First-principles data

[PET-OMat-S+D3(BJ) (machine-learned potential)] ZnIn3SbTe4 (P1) (remark: without LO-TO splitting): highest zone-center phonon = 188 cm-1